Calculated properties

substrate-free HfO2 film with a thickness of 8 cation layers, cut parallel to the (111) plane of the polar Pca21 crystal, top and bottom surfaces each losing 4 O per 45 Å² cell and gaining 2 F per O lost, polar direction c by PBEsol on r²SCAN+rVV10 geometries (remark: not checked against measurements) → vacuum level offset ΔE_vac (positive polar face minus negative polar face) -1.75 eV